ordered Ta₂In₀.₅Al₀.₅C (P6̄m2) / GGA-PBE / mean density of states in a window of roughly ±0.2 eV centred on EF 0.398 states/eV per atom
Ag₂Cu₃InSn₂ (Pm), shear strain of +3% between the [001] and [010] directions / r²SCAN / mean density of states in a window of roughly ±0.2 eV centred on EF 0.318 states/eV per atom / ΔE vs. the undeformed cell 1.367 meV/atom / shear stress component 0.829 GPa